Calculated properties

| compound | space group | theory | calculated direct band gap [eV] |
|---|---|---|---|
| Lu2VO5 | Cmcm | r²SCAN+U | 1.59 |